HISS predicts that HfV₂S₄Se₂ in P3̄m1 has a computed bandgap energy of 0.0 eV.

DFT (r2SCAN) gives LaPt2Ge2 in I4/mmm a c-axis resistivity–mean free path product of 11.97 10⁻¹⁶ Ω m².

DFT (LDA) predicts that ZrTiO₂ in P321 (remark: doubtful: it includes the strain energy of another functional's geometry) has a ΔH_mix relative to TiO (P6̄2m) and ZrO (P6̄2m) of 46.77 meV per atom.

DFT (LDA) predicts that NaCeSe₂ in R3̄m (remark: without LO-TO splitting) has an ω_max(Γ) of 177 cm-1.

DFT-PBEsol gives cadmium tin arsenide in P4̄m2 (+1.2% biaxial strain in the (001) plane) a ΔE vs. the undeformed cell of 1.525 meV per atom and a mean in-plane stress (negative in compression) of 0.770 GPa.

rVV10 gives HfZr4Se10 in P-3m1 an average volume per atom of 26 Å³ per atom.

hybrid DFT (HSE06) predicts that Ga₉NAs₈ in P31m has a computed direct gap E_g,dir of 0.405 eV.

DFT-PBEsol predicts that CsYLuF₇ in Amm2 has a polycrystalline shear modulus in the Voigt-Reuss-Hill approximation of 31.22 GPa, a polycrystalline Young's modulus (Hill) of 80.89 GPa, a Poisson's ratio from the Hill-averaged bulk and shear moduli of 0.296, an aggregate compressional wave velocity V_P of 4.572 km/s and a v_t (polycrystal) of 2.463 km/s.